BiSI [Pnma] / r²SCAN / electron density-of-states effective mass 1.45 m₀ / r2SCAN electron effective mass mn* (minimum over directions) 0.30 m₀ / electron effective mass in the heaviest direction 1.12 m₀ / energy of the next band above the CBM at the same k-point, relative to the CBM 0.14 eV / density of states effective mass of holes mdh 2.28 m₀ / lowest hole effective mass in any crystal direction 0.74 m₀
silver magnesium indium iodide (AgMgInI6) [R3, #146] / r²SCAN / electron density-of-states effective mass 6.40 m₀ / smallest principal value of the conduction-band effective mass tensor 1.41 m₀ / electron effective mass in the heaviest direction 9.38 m₀ / energy of the next band above the CBM at the same k-point, relative to the CBM 2.33 eV / hole density-of-states effective mass (r2SCAN) 11.01 m₀ / lowest hole effective mass in any crystal direction 2.62 m₀
sodium copper antimonide (Na2CuSb) [Cmcm, #63] / r²SCAN+rVV10 / electron density-of-states effective mass 0.41 m₀ / smallest principal value of the conduction-band effective mass tensor 0.20 m₀ / electron effective mass in the heaviest direction 0.72 m₀ / energy of the next band above the CBM at the same k-point, relative to the CBM 0.09 eV / density of states effective mass of holes mdh 0.59 m₀ / lowest hole effective mass in any crystal direction 0.43 m₀
bismuth(I) chloride (BiCl) [C2/m, #12] / r²SCAN+rVV10 / electron density-of-states effective mass 0.32 m₀ / smallest principal value of the conduction-band effective mass tensor 0.16 m₀ / electron effective mass in the heaviest direction 1.46 m₀ / energy of the next band above the CBM at the same k-point, relative to the CBM 0.12 eV / density of states effective mass of holes mdh 0.54 m₀ / lowest hole effective mass in any crystal direction 0.17 m₀